When SiH2(NEt2)2 adsorbed on α-cristobalite SiO2(101) with 4.9 Si-CH3 per nm² (associative (non-dissociative) adsorption at 0.61 nm⁻²) is calculated with r2SCAN+rVV10, the nearest nonbonded approach of adsorbate N to surface H is 2.51 Å.
When N<sub>2</sub>O on 4H-polytype SiC(0001) whose top Si atoms each carry one H (associative (non-dissociative) adsorption at 1.02 nm⁻²) is calculated with r2SCAN+rVV10 (remark: at best metastable, as a reacted form is lower in r2SCAN+rVV10), the nearest nonbonded approach of adsorbate N to surface H is 2.88 Å, the largest N-O bond length change, adsorbed minus free molecule is 0.001 Å and the largest adsorption-induced change in N-N bond length is 0.000 Å.